{"formula": "Ta6PdGa", "sg": "Pm-3", "xc": "r2SCAN", "ΔH_f [eV per atom]": -0.13}
{"formula": "Ba2Pd6GaAs", "sg": "R-3m", "case": "uniaxially strained by -0.5% along [0001]", "xc": "r2SCAN", "volume [Å3/atom]": 21.9}
{"formula": "Pb2Sn2SSe3", "sg": "P4mm", "xc": "PET-OMAD-S (machine-learned potential)", "remark": "without LO-TO splitting", "highest optical phonon frequency at Γ [1/cm]": 162}
{"formula": "Kr", "sg": "P63/mmc", "case": "P = 8 GPa", "xc": "LDA", "remark": "doubtful: it includes the strain energy of another functional's geometry", "H − H_fcc [meV/atom]": -0.24}
{"formula": "UNi2In", "sg": "Fm-3m", "case": "+3.6% biaxial strain in the (001) plane, other dimensions held", "xc": "HSE06", "remark": "doubtful: the cells may be in different spin or electronic states, so their differences needn't come from the stated change", "density of states within about 0.2 eV of the Fermi energy [states/eV per atom]": 0.858, "mean magnitude of the group velocity on the Fermi surface [10⁵ m/s]": 2.917, "E(ε) − E(0) [meV/atom]": -6.503, "mean in-plane stress σ_∥ (positive = tensile) [GPa]": 4.604}
{"formula": "BeAg2SnTe3S", "sg": "P1", "xc": "rMGGAC", "calculated minimum direct band gap [eV]": 1.436}
{"formula": "HfNAt", "sg": "Pmmn", "xc": "vdW-DF2", "remark": "doubtful", "harmonic mean of the directional hole effective masses [m0]": 0.309}
{"formula": "Ge5Se7", "sg": "C2/m", "case": "+2% uniaxial strain along [100]", "xc": "r2SCAN", "remark": "doubtful", "density of states within about 0.4 eV of the Fermi energy [states/eV per atom]": 0.254}
{"formula": "ordered Ge0.25Sn0.75", "sg": "Pmmn", "xc": "GFN1-xTB (tight binding)", "volume [Å3/atom]": 31.1}
{"formula": "Sr2ScBiSn2O9", "sg": "Cmmm", "xc": "HSE06", "onset energy of strong light absorption (abs. coeff. 10/μm) [eV]": 4.204, "reflectance at 589 nm [%]": 13.75, "refractive index at a wavelength of 589 nm": 2.179, "Im(ñ) at 589 nm": 0.000, "refractive index at a wavelength of 193 nm": 1.832, "Im(ñ) at 193 nm": 1.105}
{"formula": "WMo2SnSe8", "sg": "P3m1", "xc": "rVV10", "density [g/cc]": 6.893, "average nearest-neighbor distance [Å]": 2.646, "a [Å]": 3.418, "c-axis length [Å]": 26.82, "mean bond length between the Sn site and its 6 nearest neighbours [Å]": 2.831}
{"formula": "TaIrCo4", "sg": "F-43m", "case": "-1.5% isotropic strain within the (001) plane", "xc": "LDA", "remark": "doubtful", "volume [Å3/atom]": 11.3}
{"formula": "33R-SiC", "sg": "R3m", "case": "P = 4 GPa", "xc": "r²SCAN+D3(BJ)", "calculated band-gap energy [eV]": 2.37, "observed": "SiC (33R, R3m) at ambient pressure: band gap = 3.0 eV (4.2 K)"}
{"formula": "SrRuNi3O8", "sg": "R-3m", "xc": "PBEsol", "remark": "doubtful", "volume [Å3/atom]": 12.9}
{"formula": "B19 TiPt", "sg": "Pmma", "xc": "WC", "density of states within about 0.2 eV of the Fermi energy [states/eV per atom]": 1.025, "mean magnitude of the group velocity on the Fermi surface [10⁵ m/s]": 3.255}
{"formula": "C6H2F4O2", "sg": "P21/c", "case": "P = 0.5 GPa", "xc": "HSE06+D3", "calculated band-gap energy [eV]": 4.32}